Computed values

According to DFT-PBEsol, BaZnO<sub>2</sub> (P3<sub>1</sub>21) has a formation energy from the elements of -2.10 eV atom⁻¹. According to DFT (r2SCAN), a (10-1) slab of SrYMgTaO<sub>6</sub> (P2<sub>1</sub>) has a surface energy γ of 1.43 J m⁻². At the DFT (r2SCAN) level, In8Ga6O21 (P63/m) shows a magnetic moment per atom of 0.00 μ_B/atom. According to DFT-PBEsol, Ta<sub>3</sub>Ag (C2/m) has a bulk modulus K of 178 GPa. At the r2SCAN+rVV10 level, a (010) slab of MnTaN<sub>2</sub> (Cmcm) shows a work function of 4.37 eV. At the hybrid DFT (HSE06) level, K4Nb4B7AsO24 (P1) shows a calculated smallest direct band-gap energy E<sub>g</sub>,dir of 4.50 eV and a calculated band gap with SOC of 4.44 eV. According to DFT (r2SCAN), RbCa<sub>2</sub>Th<sub>2</sub>Ti<sub>4</sub>VO<sub>16</sub> (P-1) has a volume of 12.8 Å3/atom. According to DFT (r2SCAN), the (10-14) surface of CuMnS2 (R3m) has a surface energy γ of 0.46 J m⁻². At the DFT (r2SCAN) level, the (0001) surface of Ac2O3 (P-3m1) shows a surface energy γ of 0.82 J m⁻². At the DFT (LDA) level, YPbGe<sub>2</sub> (Cmcm) shows a calculated energy band gap of 0.00 eV. According to DFT (r2SCAN), ordered Hf<sub>2</sub>Se<sub>0.5</sub>S<sub>0.5</sub> (P4mm) has a calculated energy band gap of 0.00 eV. At the hybrid DFT (HSE06) level, LaBO<sub>3</sub> (C2/c) shows a calculated energy band gap of 6.58 eV.